Hf2Ni7 [C2/m], (001) surface, slab: large; r²SCAN; ΔE_S* (r2SCAN): -2.83 eV
Li-Y-Cu compound Li3YCu8 [P3m1]; r²SCAN (remark: −2.32 eV on another face); ΔE_S* (r2SCAN): -3.00 eV